DFT results

Q: What does DFT-HSE06 give for interstitial H in a-InGaZnO₄ at a reduced density of 5.24 g/cm³ (remark: a learned potential made the glass; not checked against measurements; the RPA puts such levels lower in energy)?
A: The std. dev. among sites of the +1/-1 transition energy level (only hydride sites kept for q = -1) is 0.19 eV.

Q: What does HSE06 on r²SCAN geometries give for an O atom (bonded to 2 In and 1 Zn; 2.96 Å from the defect) at interstitial H (charge -1; as H on metal; nearest metals Zn at 1.6 Å, In at 2.1 Å, Ga at 2.7 Å, In at 2.8 Å and In at 3.3 Å) in amorphous In-Ga-Zn oxide (In:Ga:Zn = 2:2:1) (remark: such values missed their lab check; a learned potential made the glass; usually not the lowest form at this charge; includes a lasting rearrangement of the glass)?
A: The ¹⁷O C_Q is 5.09 MHz.

Q: What does DFT-r2SCAN give for a vacancy of In next to interstitial H in CuAu-I ordered InGaAs2 in P-4m2 (In and Ga in alternate (001) planes (the real alloy is mostly random), charge -2)?
A: The q_Bader(In) averaged over 2 atoms 4.0 Å from the defect center is 0.68 e, the q_Bader(Ga) averaged over 2 atoms 4.2 Å from the defect center is 0.64 e, the atoms-in-molecules (AIM) charge of one indium atom 4.4 Å from the defect's center is 0.69 e and the q_Bader(Ga) averaged over 2 atoms 4.6 Å from the defect center is 0.65 e.

Task: estimate the DFT-r2SCAN result for O on N's site in wurtzite AlN in P63mc (in its lowest form at each charge) (remark: not checked against measurements).
Answer: lowest principal value of the elastic dipole tensor for q = -1, E_F = E_VBM (positive = expansive) 1.9 eV, intermediate principal component of the defect elastic dipole in charge state -1, Fermi energy at the valence-band maximum, positive for a defect that expands the host 6.4 eV and largest principal value of the elastic dipole tensor in charge state -1 with the Fermi level at the VBM (positive for lattice expansion) 12.3 eV

Task: estimate the DFT-PBEsol result for perovskite SrTiO3 with 1 La for Sr and 1 Al for Ti in 4 formula units (lowest arrangement found, (110) film at -2% biaxial strain, space group Pm, pseudocubic axes a ≤ b) (remark: not checked against measurements; for one orientation of the dopants; its symmetry isn't settled; omits the quantum motion that keeps real SrTiO3 non-polar; includes local shifts around the defects).
Answer: average polar displacement of Ti along a 0.007 Å, mean Ti polar displacement ⟨u_b⟩ 0.007 Å and mean Ti polar displacement along the c axis 0.010 Å

Task: estimate the r²SCAN with HSE06 band edges + a polaron self-interaction correction result for Ga on Zr's site in ZrSiO4 in I41/amd (remark: a charge may not be stable; this method missed its lab check on levels).
Answer: no-phonon line energy for electron trapping by the defect in charge state 0 5.29 eV, relaxation energy for electron capture in charge state 0 1.21 eV, average phonon energy for electron capture in charge state 0 72 meV, lower limit on the Huang–Rhys factor for electron capture by a center of charge 0 16.9, classical ΔE_b for nonradiative electron capture at charge 0 3.42 eV and emission linewidth at 300 K for electron capture by the 0 charge state 0.74 eV

Q: What does DFT (LDA) give for perovskite BaTiO3 with 5 Sn for Ti in 8 formula units (one quasi-random cell, stress-free, space group Amm2, pseudocubic axes a ≤ b ≤ c, single domain at 0 K and fixed strain) (remark: the same calculation in r2SCAN+rVV10 missed its lab check)?
A: The directionally averaged static relative permittivity ε_r is 26.8, the static dielectric tensor component ε_aa is 27.9, the static permittivity ε_b is 26.3 and the static k value in the c direction is 26.3.

Q: What does r²SCAN+rVV10 give for a freestanding (001)-oriented tetragonal Hf₀.₅Zr₀.₅O₂ (P42/nmc) thin film with a thickness of 4 cation layers (indexed on a 3.6 × 3.6 × 5.2 Å cell, Hf and Zr in alternate planes, in-plane lattice relaxed, with areas as cut, bare) (remark: not checked against measurements; the film left that phase as it relaxed, and what it became depends on the search)?
A: The mean QTAIM charge of the cations in cation plane 1 from the surface (top and bottom averaged) is 2.61 e and the mean QTAIM charge of the cations in cation plane 2 from the surface (top and bottom averaged) is 2.65 e.

Task: estimate the DFT-r2SCAN result for an In atom (bonded to 5 O; to 6 O without the defect; 3.22 Å from the defect) at interstitial H (charge -1; as H on metal; nearest metals In at 1.8 Å, In at 2.3 Å, In at 2.5 Å, In at 2.5 Å and In at 3.2 Å) in amorphous In₂O₃ (a-In₂O₃) (remark: such values missed their lab check, which had only other elements; a learned potential made the glass; usually not the lowest form at this charge).
Answer: nuclear quadrupole interaction constant C_Q(¹¹⁵In) 192 MHz and η_Q 0.35

Task: estimate the r²SCAN on r²SCAN+rVV10 geometries result for a Hf atom (in C6H17HfN2O; bonded to O and 2 N, and to 3 O of the surface) of the adsorbed product of the step O-Hf(NEtMe)3* + H2O → O-Hf(NEtMe)2(OH)* + HNEtMe (earlier: Hf(NEtMe)4 binds at O-H and loses NEtMe as HNEtMe) on α-Al₂O₃ (0001) (hydroxylated, bridging OH: 15.3 nm⁻²) (adsorption density 0.73 nm⁻²) (remark: the product may have lower forms).
Answer: net Bader charge of the hafnium atom in the ground state 2.54 e, final-state partial charge on Hf from Bader analysis, including the charge of the core hole 2.61 e and number of electrons gained by the adsorbate on core-hole formation from Bader analysis, which overestimates the charge transfer 0.29

Q: What does r²SCAN molecular dynamics give for the recoil ejection of SiCl from the surface of Cl-passivated Si(111) (one Cl per top-layer Si) (kick 50° from the outward normal at a random open azimuth to the group SiCl as a whole, which has 3 Si-Si bonds to the surface and whose Si lies 2.06 Å below the highest atom, 1.15 nm² cell at 0 K, one trajectory after a recoil of 8.811 eV)?
A: The SiCl center-of-mass kinetic energy along the surface normal at 17.11 fs is 2.92 eV, the SiCl center-of-mass kinetic energy along the surface normal at 34.51 fs is 1.78 eV, the SiCl center-of-mass kinetic energy along the surface normal at 60.19 fs is 1.19 eV, the SiCl center-of-mass kinetic energy along the surface normal at 85.96 fs is 1.15 eV, the SiCl center-of-mass kinetic energy along the surface normal at 114.43 fs is 1.13 eV and the SiCl center-of-mass kinetic energy along the surface normal at 142.21 fs is 0.84 eV.

Task: estimate the PBE0-D3(BJ)/SMD//B3LYP-D4 with no outer waters result for the aqueous conversion of [In(C2H3O2)2(H2O)4]⁺ (octahedral, singlet, ligand bound by 2 carboxyl O) to [In(C2H3O2)2(H2O)5]⁺ (pentagonal bipyramidal, singlet, ligand bound by 2 carboxyl O) (balanced by liquid water; ligand, in any protonation state: acetate) (remark: not checked against measurements).
Answer: standard Gibbs free energy change at 25 °C 26.6 kJ mol⁻¹

Task: estimate the r²SCAN+rVV10 result for the reaction Ge-S + HF → Ge-F + H-S of one molecule with one Ge-S bond in amorphous GeS2 (at one 2.27 Å bond picked as typical, with the attacked Ge bonded to 4 S, and the leaving S to 2 Ge at an angle of 82° to the bond, in the product) (remark: a learned potential made the glass).
Answer: Ge···S separation of the attacked centre and the leaving atom 4.18 Å, internuclear distance r between the attacked germanium and the fluorine of the attacking molecule 1.77 Å, r(F_mol···H_transferred) 2.33 Å and distance d(S–H) between the leaving and transferred atoms 1.35 Å

Task: estimate the transition-state theory on r²SCAN-D4//PBE0-D3(BJ) result for the gas-phase reaction Bi(OEt)3 + NH3 → Bi(NH2)(OEt)2 + EtOH (remark: not checked against measurements; the saddle lies below the separated products; the barrier from the reactants' complex may be much higher).
Answer: log10 of the rate per molecule in s⁻¹ at a co-reactant partial pressure of 100 Pa and 200 °C -0.8, log10 of the rate per molecule in s⁻¹ at a co-reactant partial pressure of 100 Pa and 300 °C -0.3 and log10 of the rate per molecule in s⁻¹ at a co-reactant partial pressure of 100 Pa and 400 °C 0.0

Task: estimate the B3LYP-D4/C-PCM with no outer waters result for [MoF₆(OH)]⁻(aq) (capped octahedral, singlet).
Answer: maximum harmonic frequency ω_max 3703 cm⁻¹

Q: What does r²SCAN+rVV10 give for isopropanol adsorbed on amorphous HfO₂ surface with an OH density of 6.7 nm⁻² (in-plane cell area 1.19 nm²) (remark: one patch of a glass that a learned potential made)?
A: The Δμ_z of the cell on adsorption, with z along the outward normal and positive meaning positive end outward is 0.10 e Å, the zero-point energy (ZPE) contribution to the adsorption energy is 0.05 eV and the harmonic adsorption entropy at 250 °C and 1 bar is -173 J/(mol K).

Task: estimate the ωB97M-V//ωB97X-D3(BJ) result for the gas-phase dissociation Mo(NtBu)(NMe2)⁺ → Mo(NtBu)⁺ + NMe2 (remark: not checked against measurements; a ground state's spin is unsure).
Answer: dissociation energy at 0 K 3.14 eV

Task: estimate the r²SCAN ΔSCF on r²SCAN+rVV10 geometries result for a C atom (bonded to N and 2 C; C-N 1.37 Å, C-C 1.41 to 1.45 Å) of intact adsorbed benzotriazole on clean (110) surface of RuAl (adsorption density 1.00 nm⁻²) (remark: not checked against measurements).
Answer: core-level C 1s binding-energy shift (relative to C bonded to N and 2 C in gaseous benzotriazole, 1.38, 1.40 and 1.41 Å from its heavy neighbours, after adding the adsorbate-free surface's work function) -1.47 eV, initial-state part of the C 1s shift (relative to C bonded to N and 2 C in gaseous benzotriazole, 1.38, 1.40 and 1.41 Å from its heavy neighbours, after adding the adsorbate-free surface's work function) 1.56 eV and final-state (screening) part of the C 1s shift (relative to C bonded to N and 2 C in gaseous benzotriazole, 1.38, 1.40 and 1.41 Å from its heavy neighbours, after adding the adsorbate-free surface's work function) -3.03 eV

Task: estimate the rev-vdW-DF2 result for the reaction of adsorbed TiCl₂ with adsorbed H to form adsorbed TiCl and adsorbed HCl on the Al-terminated (110) facet of Al₃Ti.
Answer: titanium-chlorine distance in the activated complex (bond being broken) 3.89 Å, length of the forming Cl-H bond in the transition state 1.32 Å, magnitude of the TS imaginary frequency with the slab atoms held fixed 29 cm⁻¹, Q_ads^TS (Bader, net) 0.34 e and ZPE correction to E_a,fwd -0.02 eV

Task: estimate the B2GP-PLYP-D3(BJ)//ωB97X-D3(BJ) result for gaseous Ir(Me-amd)2 (name: bis(N,N'-dimethylacetamidinato)iridium) (remark: not checked against measurements; a ground state's spin is unsure).
Answer: adiabatic ionization potential 5.64 eV

Task: estimate the rev-vdW-DF2 result for gaseous TaBr5, the monomer of Ta2Br10 (from the crystal with space group C2/m, 3 formula units per primitive cell).
Answer: electric dipole moment 0.01 D and smallest harmonic vibrational wavenumber ν̃_min 36 cm⁻¹

Q: What does r²SCAN ΔSCF on r²SCAN+rVV10 geometries give for a Cl atom (bonded to Hf) of intact adsorbed HfCl4 on bare β-Si₃N₄ (0001) surface (adsorption density 0.67 nm⁻²) (remark: its lab check passed, but had no case like this; the surface is metastable, as it has a lower form; partly dissociated, with a bond stretched by over 18%)?
A: The Cl 2p3/2 binding energy (referenced to the vacuum level of the adsorbate-free surface, calibrated to one measured line) is 203.77 eV.

Task: estimate the DFT-r2SCAN result for a free-standing 1.84 nm thick (111) film of CoSi2 in Fm-3m (18 atomic layers, both faces Si-terminated and cut 0.77 Å above the next Co layer).
Answer: g(E_F), electronic density of states per atom at the Fermi level 0.480 states/(eV atom)

Q: What does HSE06+rVV10 on r²SCAN+rVV10 geometries give for lone nickel atom on a free-standing one-layer 1H-MoTe₂ membrane with one vacant Te column (two Te atoms missing) (adsorption minimum, periodically repeated 61-atom sheet)?
A: The HOMO energy relative to the vacuum level on the atom's side is -5.23 eV and the LUMO energy relative to the vacuum level on the atom's side is -3.80 eV.